Calculated properties

Within r2SCAN meta-GGA, SrN2 (Immm) is found to have a maximum on-site magnetic moment of 0.33 μB, a magnetic polarization J of 0.00 T and a lowest energy among non-FM spin configurations, referenced to FM of -45.5 meV per magnetic atom. maldonite (Au2Bi) (spin-unpolarized) was studied in r2SCAN meta-GGA, where its ΔEf equals 0.02 eV atom⁻¹. Ge5C2F2 (P-1) was studied in r2SCAN+rVV10, where its crystallographic density Dx equals 4.41 g/cm³, its energy relative to competing phases equals 82 meV atom⁻¹, its energy of cohesion equals 4.82 eV atom⁻¹ and its DOS at the Fermi level equals 0.01 per eV per atom. Within r2SCAN+U, NiWO4 (P2/c) is found to have a spin-spiral stabilization energy relative to the most stable collinear configuration of 0.0 meV per magnetic atom, a share of the cost of twisting the spins removed by exchange frustration of 5 %, a spin-spiral turn angle between the closest neighbors that turn, measured from collinear alignment of 0.00 degrees and a spin-spiral rotation angle per unit length of 0 ° per nm. Y2MoO5 (Immm) was studied in r2SCAN meta-GGA, where its maximum on-site magnetic moment equals 0.74 μB, its magnetic polarization J equals 0.00 T, its abs(P(EF)) equals 0.00 % and its lowest energy among non-FM spin configurations, referenced to FM equals -53 meV per magnetic atom. NaHf2O3(BO3) (Pc) was studied in r2SCAN meta-GGA, where its net magnetization equals 0.00 μB/atom. NaCaSb (F-43m) (type: ZrBeSi) was studied in the RPA on a second structure type (on r2SCAN's orbitals), where its RPA relative energy of the ZrBeSi-type structure equals 6 meV atom⁻¹. Within r2SCAN meta-GGA, PtGaAl (R-3m) is found to have a ΔEf of -0.80 eV atom⁻¹.